{"compound": "gaseous Mn(C11H21Si2)2 (C11H21Si2 has SMILES C[Si](C)(C)c1cc[c-]([Si](C)(C)C)c1)", "system": "from the solid, SG P21/c, 4 formula units in the primitive cell", "method": "r2SCAN on an unrelaxed geometry taken from a crystal", "S = 3/2 − S = 5/2 energy difference [kJ mol⁻¹]": 90, "S = 1/2 − S = 5/2 energy difference [kJ mol⁻¹]": 111}